{"formula": "Sc₄O", "sg": "C2/c", "case": "molybdenum at the scandium position (Mo_{Sc}) (14-fold site), 1 in every 24 substituted", "xc": "PBEsol+DMFT", "max. long-lived d moment (PM state) [μB]": 0.116, "highest instantaneous on-site magnetic moment of the d electrons [μB]": 1.818}
{"formula": "AlFeCr₂", "sg": "F-43m", "xc": "PBEsol", "remark": "doubtful; without LO-TO splitting", "maximum zone-center phonon frequency (no LO-TO splitting) [1/cm]": 396}
{"formula": "Ti7VSi8", "sg": "Pmmm", "case": "As substituting for Si (next to 4 Si, 7 Ti and 1 V), 1 in 16", "xc": "optPBE-vdW", "density of states within about 0.4 eV of the Fermi energy [states/eV per atom]": 0.663}
{"formula": "(110) Au₄TiMg surface", "sg": "P4/mmm", "case": "d_slab = 9.6 Å", "xc": "optB86b-vdW", "density of states within about 0.2 eV of the Fermi energy [states/eV per atom]": 0.850}
{"formula": "NbHf₈C₆", "sg": "C2/m", "xc": "r2SCAN", "remark": "doubtful: it includes the strain energy of another functional's geometry", "enthalpy of formation [eV/atom]": -0.93}
{"formula": "Ag₃BaTe₃", "sg": "R-3", "case": "neutral silver vacancy (V_{Ag}), supercell size: 28 atoms", "xc": "HISS", "density of states within about 0.4 eV of the Fermi energy [states/eV per atom]": 0.595}
{"formula": "Au₄TiHf₃", "sg": "Fmm2", "xc": "PBEsol", "remark": "doubtful: two programs disagree under PBEsol", "density of states within about 0.4 eV of the Fermi energy [states/eV per atom]": 0.829, "maximum site-projected spin moment [μB]": 1.114, "enthalpy of mixing ΔH_mix from the Pmma end members TiAu and HfAu [meV atom⁻¹]": -7.042}
{"formula": "Mo₂NbSe₆", "sg": "Cm", "xc": "HSE03", "density of states within about 0.4 eV of the Fermi energy [states/eV per atom]": 0.318}
{"formula": "(110) CuRuNb surface", "sg": "I4mm", "case": "d_slab = 11.4 Å", "xc": "LDA", "density of states within about 0.2 eV of the Fermi energy [states/eV per atom]": 0.659}
{"formula": "ThBaP₂O₈", "sg": "C2/c", "case": "neutral oxygen vacancy (V_{O}) (site 2 of 4), pure-element reservoirs, 48-atom supercell", "xc": "r2SCAN+D4", "formation energy E_f [eV]": 5.11}
{"formula": "Ga3AlN3P", "sg": "Pm", "case": "neutral N interstitial, 32-atom cell", "xc": "PBEsol", "remark": "doubtful: the moment doesn't fit the electron count, so bands are partly filled on this k-mesh", "total spin moment ms of the cell [μB]": 0.630, "maximum site-projected spin moment [μB]": 0.088}
{"formula": "Ge₃SiC₄", "sg": "P-6m2", "case": "neutral silicon vacancy (V_{Si}), pure-element reservoirs, 32-atom supercell", "xc": "MACE-MPA-0+D3(BJ) (machine-learned potential)", "formation energy E_f [eV]": 6.15}